Computed values

BN (boron nitride) (F-43m, no. 216), Fe dopant on a B site, neutral defect with 5 unpaired electrons; PBEsol (partly with r2SCAN force constants) + T-matrix and Boltzmann transport (remark: the same calculation in r2SCAN missed its lab check; leaves out scattering by the defect's spin or reorientation); threshold defect concentration (lowering the lattice thermal conductivity at 300 K by 10%): 3.1e+18 cm⁻³; threshold defect concentration (lowering the lattice thermal conductivity at 300 K by 50%): 6.1e+19 cm⁻³
alpha-aluminium oxide, Cu dopant on an Al site, q = -2, Cu displaced from the lattice site, without electron-phonon scattering, isotropic average; PBEsol (partly with r2SCAN force constants) + T-matrix and Boltzmann transport (remark: the same calculation in r2SCAN missed its lab check on dopants that give free carriers; the defect's scattering is probably a little low; may not be converged in the phonon mesh); threshold defect concentration (lowering the lattice thermal conductivity at 300 K by 10%): 2.2e+19 cm⁻³; threshold defect concentration (lowering the lattice thermal conductivity at 300 K by 50%): 3.5e+20 cm⁻³
GaAs (gallium(III) arsenide), P dopant on a Ga site, charge state +2, free-carrier scattering neglected; HSE06 (partly with r2SCAN force constants) + T-matrix and Boltzmann transport (remark: the same calculation in r2SCAN missed its lab check on dopants that give free carriers; the defect's scattering is probably a little low); threshold defect concentration (lowering the lattice thermal conductivity at 300 K by 10%): 2.7e+19 cm⁻³; threshold defect concentration (lowering the lattice thermal conductivity at 300 K by 50%): 5.4e+20 cm⁻³
AlN (aluminium nitride), H interstitial, direction-averaged, defect charge -1, carrier-phonon scattering not included; r2SCAN + T-matrix and Boltzmann transport (remark: this method missed its lab check on dopants that give free carriers; the defect's scattering is probably a little low); threshold defect concentration (lowering the lattice thermal conductivity at 300 K by 10%): 3.4e+19 cm⁻³; threshold defect concentration (lowering the lattice thermal conductivity at 300 K by 50%): 4.7e+20 cm⁻³
GaN (gallium(III) nitride), Cu dopant on a Ga site, orientation-averaged, net charge -1 e, 1 unpaired e⁻, free-carrier scattering not included; HSE06 (partly with r2SCAN force constants) + T-matrix and Boltzmann transport (remark: the same calculation in r2SCAN missed its lab check on dopants that give free carriers; the defect's scattering is probably a little low; leaves out scattering by the defect's spin or reorientation); threshold defect concentration (lowering the lattice thermal conductivity at 300 K by 10%): 2.2e+18 cm⁻³; threshold defect concentration (lowering the lattice thermal conductivity at 300 K by 50%): 3.6e+19 cm⁻³
tetragonal germanium oxide, vacant Ge lattice site, direction-averaged, defect charge -4, carrier-phonon scattering not included; PBEsol (partly with r2SCAN force constants) + T-matrix and Boltzmann transport (remark: the same calculation in r2SCAN missed its lab check on dopants that give free carriers; the defect's scattering is probably a little low; the change in the bonds probably reaches beyond the atoms calculated; a lower structure may have been missed; this charge state may not be the stable one); threshold defect concentration (lowering the lattice thermal conductivity at 300 K by 10%): 1.5e+19 cm⁻³; threshold defect concentration (lowering the lattice thermal conductivity at 300 K by 50%): 2.1e+20 cm⁻³
zinc-blende InP (F-43m), Gd on In's site, neutral; HSE06 (partly with r2SCAN force constants) + T-matrix and Boltzmann transport (remark: the same calculation in r2SCAN missed its lab check); threshold defect concentration (lowering the lattice thermal conductivity at 300 K by 10%): 1.3e+18 cm⁻³; threshold defect concentration (lowering the lattice thermal conductivity at 300 K by 50%): 3.4e+19 cm⁻³
ZnInGaO4 (R3m), Li on In's site, ordered model, charge -2, no free-carrier scattering, averaged over directions; HSE06 (partly with r2SCAN force constants) + T-matrix and Boltzmann transport (remark: the same calculation in r2SCAN missed its lab check on dopants that give free carriers; the defect's scattering is probably a little low; the real, disordered material conducts heat much less well; rough, as an atom is too loosely held to be harmonic); threshold defect concentration (lowering the lattice thermal conductivity at 300 K by 10%): 3.1e+19 cm⁻³; threshold defect concentration (lowering the lattice thermal conductivity at 300 K by 50%): 5e+20 cm⁻³